Relaxed structures from a DFT study of the Sb vacancy at the Al core of the 30° Shockley partial in AlSb (F-43m)

They can include metastable forms and reference structures, such as a clean host or a free molecule. Learned potentials proposed many of the starting structures, and made any amorphous part.

The defect in the dipole's cell (Al288Sb287, charge -1), relaxed in r2SCAN:
575
Lattice="23.3494 -21.4254 1.0394 22.1577 21.4254 -0.9375 0 0 17.4789" pbc="T T T"
Sb 13.622 10.228 -0.357
Al 28.833 7.541 -0.251
Al 31.293 11.134 -0.334
Sb 18.732 6.679 -0.205
Sb 26.316 6.656 -0.191
Al 21.263 7.559 -0.177
Sb 21.227 10.234 -0.178
Sb 28.791 10.217 -0.244
Al 16.159 11.134 -0.24
Al 23.753 11.118 -0.182
Sb 16.178 13.814 -0.196
Al 26.267 14.683 -0.174
Sb 23.749 13.794 -0.133
Al 18.716 14.701 -0.128
Sb 26.286 17.359 -0.088
Al 16.576 0.451 0.041
Sb 18.77 17.376 -0.033
Al 21.309 18.276 -0.017
Sb 14.119 -0.493 0.133
Sb 34.522 -3.9 0.336
Al 14.141 -3.175 0.296
Al 11.683 -6.873 0.499
Sb 11.708 -4.242 0.508
Sb 9.133 -7.635 0.643
Al 34.461 -6.532 0.641
Al 6.632 -3.156 0.776
Sb 6.692 -0.463 0.934
Al 36.994 -3.16 1.044
Al 4.242 0.48 1.049
Sb 44.889 -0.468 1.177
Al 42.385 0.437 1.244
Sb 4.604 3.137 1.323
Sb 37.213 -0.46 1.404
Al 7.172 4.008 1.396
Sb 7.237 6.687 1.495
Al 37.579 4.074 1.619
Sb 37.621 6.738 1.655
Al 9.787 7.548 1.704
Sb 12.441 3.067 1.827
Sb 35.078 3.239 1.788
Al 32.588 7.608 1.79
Sb 32.567 10.271 1.825
Al 12.349 11.16 1.802
Al 30.199 3.935 1.931
Sb 30.11 6.629 1.904
Sb 14.914 6.674 1.885
Al 27.529 11.109 1.947
Sb 10.434 -0.674 1.997
Sb 27.678 3.075 2.025
Al 14.971 3.998 1.956
Sb 22.528 6.666 2.014
Al 25.052 7.548 1.994
Al 17.45 7.566 1.969
Sb 17.428 10.243 1.959
Sb 25.011 10.223 1.998
Al 19.962 11.128 2.008
Sb 27.515 13.782 1.993
Sb 32.784 -0.518 2.068
Al 27.859 0.396 2.109
Sb 20.08 3.111 2.061
Al 22.606 3.992 2.064
Sb 19.971 13.805 2.059
Al 22.498 14.695 2.066
Al 25.068 18.275 2.128
Sb 25.334 -0.473 2.177
Al 20.247 0.441 2.226
Sb 22.543 17.371 2.164
Sb 22.981 -4.015 2.342
Al 25.528 -3.144 2.311
Sb 17.737 -0.454 2.284
Al 12.821 0.441 2.251
Sb 20.395 -18.305 2.402
Al 22.912 -17.397 2.364
Sb 22.992 -14.72 2.442
Al 23.004 -6.688 2.434
Sb 30.63 -4.011 2.408
Al 17.881 -3.128 2.393
Al 17.973 -13.809 2.506
Al 25.518 -13.826 2.452
Sb 17.982 -11.137 2.531
Sb 25.552 -11.149 2.478
Al 28.084 -10.256 2.525
Al 20.499 -10.25 2.48
Sb 20.481 -7.575 2.458
Sb 28.089 -7.582 2.484
Al 15.421 -6.712 2.546
Sb 15.379 -4.036 2.494
Al 33.202 -3.152 2.489
Al 30.626 -6.68 2.56
Al 10.392 -3.289 2.62
Al 35.071 0.693 2.598
Sb 33.168 -11.182 2.692
Al 12.935 -10.296 2.672
Sb 12.921 -7.631 2.709
Sb 35.733 -7.584 2.803
Al 7.868 -6.76 2.842
Sb 7.876 -4.095 2.911
Al 38.273 -6.708 3.037
Al 8.158 0.452 3.004
Sb 38.358 -4.04 3.177
Al 40.897 -3.154 3.226
Sb 3.074 -0.467 3.243
Al 0.579 0.45 3.31
Sb 41.154 -0.48 3.422
Al 38.65 0.384 3.52
Sb 8.498 3.077 3.565
Sb 38.801 3.092 3.755
Al 11.076 3.907 3.944
Sb 11.074 6.61 3.92
Al 36.366 7.605 3.858
Al 33.874 4.162 3.978
Sb 33.83 6.806 3.981
Al 13.61 7.546 4.048
Sb 13.614 10.238 4.011
Al 31.308 11.133 4.028
Sb 31.437 3.078 4.133
Al 28.844 7.543 4.09
Sb 28.8 10.221 4.111
Al 16.153 11.13 4.142
Sb 16.26 3.107 4.18
Sb 23.887 3.096 4.248
Al 18.797 3.998 4.23
Al 26.405 3.977 4.204
Sb 18.725 6.674 4.169
Sb 26.327 6.655 4.167
Al 21.258 7.557 4.195
Sb 21.227 10.234 4.194
Al 23.754 11.121 4.189
Sb 16.173 13.808 4.194
Sb 23.756 13.8 4.239
Al 26.278 14.692 4.196
Al 31.543 0.373 4.258
Al 18.709 14.695 4.255
Sb 26.322 17.373 4.287
Sb 21.549 -0.461 4.393
Sb 29.034 -0.475 4.36
Al 16.413 0.443 4.439
Al 24.059 0.424 4.354
Sb 18.767 17.37 4.38
Al 21.298 18.272 4.374
Sb 24.159 -18.296 4.544
Sb 26.757 -4.028 4.55
Al 21.684 -3.133 4.514
Al 19.14 -17.408 4.604
Al 26.695 -17.391 4.556
Sb 26.779 -14.715 4.641
Al 21.73 -13.828 4.635
Sb 24.266 -7.583 4.63
Al 19.215 -6.695 4.643
Al 26.797 -6.7 4.65
Sb 19.166 -4.022 4.566
Al 29.294 -3.138 4.55
Sb 13.882 -0.475 4.56
Sb 19.213 -14.725 4.675
Al 29.318 -13.826 4.709
Sb 21.753 -11.149 4.663
Sb 29.361 -11.145 4.725
Al 16.722 -10.26 4.727
Al 24.277 -10.258 4.658
Sb 16.702 -7.589 4.714
Al 14.099 -3.145 4.67
Sb 14.215 -11.163 4.825
Al 31.901 -10.248 4.848
Sb 31.925 -7.558 4.782
Sb 34.486 -3.913 4.85
Al 11.624 -6.701 4.875
Al 34.462 -6.61 4.935
Sb 11.589 -4.002 4.891
Sb 9.127 -7.622 5.009
Al 6.693 -3.161 5.144
Sb 6.968 -0.478 5.245
Al 35.109 0.704 5.217
Al 37.061 -3.117 5.337
Al 4.436 0.447 5.383
Sb 44.82 -0.469 5.576
Sb 37.424 -0.479 5.734
Al 42.321 0.441 5.657
Sb 4.633 3.12 5.684
Al 7.19 3.997 5.746
Sb 7.247 6.68 5.853
Al 37.603 4.073 5.955
Sb 37.628 6.737 6.023
Sb 35.114 3.227 6.113
Al 9.794 7.545 6.066
Sb 12.401 3.042 6.218
Al 32.581 7.626 6.188
Sb 32.566 10.286 6.205
Al 12.336 11.185 6.16
Al 14.949 3.973 6.335
Al 30.151 4.005 6.287
Sb 14.902 6.656 6.258
Sb 30.089 6.681 6.278
Al 17.442 7.557 6.344
Sb 17.424 10.237 6.337
Al 27.532 11.098 6.31
Sb 32.947 -0.408 6.431
Sb 20.091 3.107 6.425
Sb 27.648 3.099 6.402
Al 22.616 3.988 6.428
Sb 22.535 6.662 6.378
Al 25.059 7.542 6.356
Sb 25.014 10.217 6.362
Al 19.96 11.123 6.382
Sb 19.968 13.801 6.436
Sb 27.513 13.771 6.363
Al 22.497 14.693 6.436
Al 27.777 0.425 6.529
Sb 22.537 17.37 6.547
Al 25.067 18.278 6.495
Sb 17.77 -0.462 6.584
Sb 25.274 -0.469 6.575
Al 20.273 0.437 6.557
Al 22.902 -17.397 6.74
Sb 22.924 -4.023 6.724
Al 17.893 -3.134 6.743
Al 25.444 -3.139 6.705
Sb 20.381 -18.302 6.779
Sb 22.985 -14.719 6.814
Al 25.511 -13.82 6.823
Sb 25.547 -11.144 6.848
Sb 20.471 -7.58 6.834
Al 22.992 -6.695 6.809
Sb 15.388 -4.041 6.832
Sb 30.591 -3.987 6.797
Al 12.667 0.423 6.803
Al 17.977 -13.81 6.874
Sb 17.979 -11.138 6.906
Al 20.495 -10.253 6.853
Al 28.081 -10.253 6.895
Sb 28.081 -7.575 6.856
Al 15.43 -6.715 6.9
Al 30.615 -6.665 6.926
Al 12.937 -10.295 7.007
Sb 12.926 -7.633 7.002
Al 33.128 -3.048 6.968
Sb 33.166 -11.186 7.059
Sb 35.701 -7.542 7.176
Al 7.864 -6.772 7.219
Al 10.37 -3.284 7.194
Sb 7.858 -4.111 7.315
Al 38.25 -6.688 7.409
Sb 3.117 -0.462 7.54
Sb 38.268 -4.014 7.567
Al 40.831 -3.143 7.609
Al 0.616 0.448 7.634
Al 7.998 0.479 7.56
Sb 10.368 -0.667 7.809
Sb 41.052 -0.464 7.836
Al 38.544 0.463 7.979
Sb 8.461 3.108 7.956
Sb 38.781 3.142 8.138
Al 36.365 7.614 8.224
Al 11.056 3.919 8.326
Al 33.865 4.064 8.318
Sb 11.066 6.618 8.291
Sb 33.852 6.736 8.337
Al 13.605 7.55 8.413
Sb 13.612 10.248 8.361
Al 31.294 11.138 8.4
Al 31.59 0.5 8.547
Sb 16.284 3.105 8.544
Sb 31.382 3.158 8.484
Sb 18.737 6.675 8.535
Sb 26.314 6.66 8.545
Al 28.826 7.553 8.475
Sb 28.79 10.225 8.487
Al 16.15 11.147 8.512
Sb 23.877 3.098 8.628
Al 18.811 4.002 8.595
Al 26.394 3.985 8.591
Al 21.269 7.554 8.562
Sb 21.233 10.229 8.562
Al 23.759 11.114 8.557
Sb 16.154 13.832 8.568
Sb 23.752 13.79 8.607
Al 18.697 14.708 8.622
Al 26.271 14.678 8.565
Sb 29.089 -0.447 8.694
Sb 26.292 17.355 8.656
Al 21.265 18.274 8.75
Sb 21.497 -0.459 8.781
Al 16.581 0.448 8.78
Al 24.011 0.424 8.751
Sb 18.703 17.382 8.768
Sb 24.168 -18.299 8.907
Al 26.703 -17.396 8.914
Sb 19.14 -4.018 8.947
Sb 26.713 -4.019 8.911
Al 21.656 -3.13 8.904
Al 29.232 -3.119 8.917
Sb 14.122 -0.493 8.871
Al 19.138 -17.404 8.985
Sb 19.211 -14.723 9.048
Sb 26.781 -14.72 9.001
Al 21.727 -13.828 9.008
Sb 21.753 -11.15 9.034
Al 24.276 -10.258 9.03
Sb 24.264 -7.584 9.002
Al 19.201 -6.693 9.018
Al 26.791 -6.691 9.023
Al 14.147 -3.175 9.033
Al 29.322 -13.841 9.071
Sb 29.355 -11.157 9.092
Al 16.71 -10.257 9.098
Sb 16.684 -7.584 9.089
Sb 31.898 -7.569 9.144
Sb 14.193 -11.139 9.194
Al 31.892 -10.26 9.212
Al 11.686 -6.871 9.237
Sb 11.714 -4.24 9.245
Al 34.395 -6.555 9.292
Sb 34.373 -3.859 9.34
Sb 9.135 -7.632 9.379
Al 6.636 -3.157 9.517
Sb 6.693 -0.463 9.675
Al 36.962 -3.087 9.759
Al 4.242 0.478 9.793
Sb 44.881 -0.471 9.923
Al 42.376 0.43 9.998
Sb 37.2 -0.415 10.121
Sb 4.604 3.135 10.065
Al 7.173 4.004 10.136
Sb 7.235 6.684 10.235
Al 37.576 4.074 10.357
Sb 37.622 6.739 10.393
Al 9.788 7.536 10.443
Sb 35.067 3.267 10.515
Al 32.587 7.626 10.526
Al 12.339 11.152 10.525
Sb 12.443 3.067 10.565
Sb 14.916 6.674 10.616
Sb 32.568 10.286 10.562
Sb 10.437 -0.675 10.736
Al 14.973 3.997 10.692
Al 30.154 4.019 10.697
Sb 30.092 6.692 10.653
Al 25.056 7.547 10.736
Al 17.454 7.563 10.706
Sb 17.432 10.241 10.696
Sb 25.016 10.221 10.737
Al 19.966 11.127 10.745
Al 27.534 11.105 10.688
Sb 27.52 13.777 10.731
Sb 32.72 -0.414 10.758
Sb 20.085 3.107 10.802
Sb 27.657 3.099 10.778
Al 22.611 3.989 10.808
Sb 22.533 6.663 10.754
Sb 19.97 13.804 10.796
Al 22.498 14.692 10.803
Sb 25.309 -0.462 10.931
Al 27.826 0.422 10.889
Sb 22.54 17.368 10.904
Al 25.066 18.273 10.866
Sb 17.739 -0.455 11.025
Al 12.824 0.44 10.99
Al 20.25 0.438 10.971
Sb 20.389 -18.311 11.147
Al 22.907 -17.402 11.106
Sb 22.935 -4.017 11.099
Sb 30.484 -3.989 11.135
Al 17.887 -3.128 11.136
Al 25.46 -3.132 11.097
Sb 22.987 -14.724 11.183
Al 17.972 -13.809 11.246
Al 25.513 -13.831 11.191
Sb 25.543 -11.153 11.219
Al 20.496 -10.251 11.222
Sb 20.476 -7.578 11.2
Sb 28.065 -7.586 11.23
Al 22.997 -6.69 11.181
Sb 15.383 -4.034 11.235
Sb 17.98 -11.137 11.271
Al 28.073 -10.261 11.262
Al 15.424 -6.709 11.286
Al 30.584 -6.651 11.266
Al 35.043 0.723 11.314
Sb 33.16 -11.191 11.427
Al 12.938 -10.289 11.411
Sb 12.923 -7.626 11.448
Al 10.399 -3.289 11.358
Sb 35.722 -7.545 11.483
Al 32.959 -2.998 11.511
Al 7.872 -6.762 11.581
Sb 7.884 -4.097 11.648
Al 8.161 0.45 11.743
Al 38.257 -6.632 11.793
Sb 38.09 -3.972 12.042
Al 40.722 -3.154 12.006
Sb 3.069 -0.468 11.984
Al 0.572 0.448 12.054
Sb 41.123 -0.49 12.165
Al 38.621 0.373 12.283
Sb 8.5 3.076 12.305
Sb 38.789 3.086 12.496
Al 36.371 7.613 12.596
Al 11.079 3.904 12.683
Al 33.869 4.195 12.708
Sb 11.075 6.608 12.659
Sb 33.83 6.834 12.717
Sb 13.617 10.239 12.733
Al 13.612 7.542 12.777
Al 31.31 11.135 12.772
Sb 16.261 3.106 12.917
Sb 31.419 3.147 12.863
Sb 18.728 6.67 12.905
Sb 26.325 6.663 12.918
Al 21.261 7.554 12.934
Al 28.84 7.556 12.858
Sb 21.232 10.23 12.929
Sb 28.799 10.231 12.864
Al 16.156 11.138 12.87
Al 23.758 11.119 12.928
Sb 16.169 13.819 12.916
Al 26.284 14.689 12.934
Al 31.54 0.464 12.97
Sb 23.886 3.1 13
Al 18.799 3.994 12.97
Al 26.401 3.987 12.964
Sb 23.762 13.797 12.973
Al 18.707 14.704 12.986
Sb 26.331 17.37 13.018
Sb 21.548 -0.458 13.144
Sb 29.054 -0.48 13.095
Al 24.058 0.427 13.117
Sb 18.732 17.377 13.093
Al 21.274 18.276 13.096
Al 16.414 0.442 13.179
Sb 24.157 -18.298 13.285
Al 19.129 -17.41 13.345
Al 26.692 -17.395 13.297
Sb 19.161 -4.02 13.318
Sb 26.741 -4.016 13.305
Al 21.676 -3.129 13.281
Sb 13.883 -0.474 13.3
Sb 19.211 -14.727 13.415
Sb 26.774 -14.718 13.381
Al 21.728 -13.828 13.376
Al 29.314 -13.839 13.45
Sb 21.753 -11.149 13.404
Al 24.277 -10.256 13.401
Sb 24.268 -7.581 13.375
Al 19.215 -6.693 13.388
Al 26.796 -6.686 13.407
Al 29.289 -3.161 13.364
Al 14.101 -3.145 13.41
Sb 29.342 -11.158 13.465
Al 16.724 -10.255 13.468
Sb 16.702 -7.585 13.456
Sb 31.829 -7.585 13.525
Sb 14.218 -11.156 13.564
Al 31.885 -10.296 13.59
Al 11.626 -6.7 13.616
Sb 11.591 -4.002 13.631
Al 34.429 -7.173 13.73
Sb 9.129 -7.621 13.751
Al 6.7 -3.163 13.879
Al 35.139 0.778 13.924
Sb 6.97 -0.479 13.983
Al 33.788 -2.955 14.065
Al 4.437 0.447 14.12
Al 36.585 -3.103 14.29
Sb 44.803 -0.467 14.314
Al 42.298 0.438 14.399
Sb 4.634 3.12 14.423
Sb 37.393 -0.487 14.494
Al 7.191 3.995 14.486
Sb 7.246 6.677 14.594
Al 37.612 4.09 14.695
Sb 35.119 3.277 14.841
Sb 37.636 6.751 14.762
Al 9.794 7.537 14.808
Al 32.584 7.623 14.936
Al 12.354 11.126 14.911
Sb 33.022 -0.48 14.99
Sb 12.4 3.042 14.959
Sb 14.902 6.656 14.991
Sb 30.096 6.67 15.037
Sb 32.567 10.284 14.95
Al 14.949 3.972 15.071
Al 30.168 3.988 15.057
Sb 22.533 6.665 15.122
Al 25.056 7.546 15.104
Al 17.442 7.554 15.076
Sb 17.427 10.233 15.062
Sb 25.013 10.22 15.107
Al 19.962 11.122 15.112
Al 27.531 11.101 15.061
Sb 27.512 13.773 15.107
Sb 20.089 3.109 15.169
Sb 27.66 3.093 15.15
Al 22.614 3.991 15.175
Sb 19.975 13.798 15.16
Al 22.502 14.693 15.167
Al 25.074 18.279 15.219
Sb 17.767 -0.46 15.327
Sb 25.3 -0.47 15.325
Al 20.27 0.44 15.304
Al 27.813 0.415 15.265
Sb 22.548 17.37 15.254
Sb 30.954 -3.92 15.377
Sb 20.375 -18.303 15.517
Al 22.897 -17.395 15.478
Sb 22.946 -4.017 15.481
Al 17.887 -3.132 15.491
Al 25.477 -3.142 15.479
Al 12.665 0.422 15.542
Sb 22.987 -14.716 15.554
Al 17.983 -13.8 15.613
Al 25.514 -13.812 15.565
Sb 17.984 -11.129 15.646
Sb 25.559 -11.133 15.588
Al 20.5 -10.247 15.595
Al 28.094 -10.233 15.643
Sb 20.477 -7.574 15.577
Sb 28.118 -7.553 15.596
Al 15.428 -6.715 15.642
Al 22.999 -6.689 15.554
Sb 15.384 -4.041 15.577
Al 12.937 -10.296 15.748
Sb 12.925 -7.633 15.744
Al 30.639 -6.562 15.698
Sb 33.165 -11.192 15.807
Al 10.369 -3.285 15.934
Sb 35.742 -7.592 15.996
Al 7.864 -6.772 15.961
Al 38.286 -6.652 16.135
Sb 7.857 -4.111 16.055
Sb 38.254 -3.982 16.274
Al 40.817 -3.137 16.326
Sb 3.116 -0.46 16.275
Al 7.998 0.479 16.298
Al 0.615 0.451 16.365
Sb 10.367 -0.667 16.549
Sb 41.031 -0.458 16.58
Al 38.513 0.466 16.725
Sb 8.46 3.107 16.696
Sb 38.777 3.144 16.881
Sb 11.065 6.617 17.035
Al 36.363 7.609 16.965
Al 11.054 3.919 17.066
Al 33.874 4.042 17.065
Sb 33.854 6.718 17.082
Al 31.704 0.315 17.237
Sb 31.436 3.019 17.2
Al 13.609 7.538 17.154
Sb 16.279 3.109 17.284
Al 18.805 4.007 17.335
Al 26.401 3.98 17.331
Sb 29.155 -0.498 17.408
Sb 23.881 3.097 17.37
Al 29.481 -3.168 17.538
Sb 21.504 -0.457 17.522
Al 24.022 0.424 17.488
Sb 24.169 -18.296 17.642
Sb 26.873 -4.01 17.628
Al 21.662 -3.13 17.648
Al 19.135 -17.401 17.723
Al 26.705 -17.392 17.651
Sb 26.785 -14.715 17.74
Al 21.73 -13.823 17.748
Sb 24.285 -7.573 17.74
Sb 19.144 -4.017 17.69
Sb 19.213 -14.719 17.787
Al 29.326 -13.833 17.812
Sb 21.762 -11.144 17.773
Sb 29.369 -11.147 17.833
Al 16.709 -10.258 17.838
Al 24.287 -10.249 17.77
Sb 16.684 -7.584 17.829
Al 19.201 -6.691 17.758
Al 26.817 -6.681 17.758
Sb 14.192 -11.144 17.934
Sb 31.943 -7.543 17.887
Al 31.903 -10.232 17.961
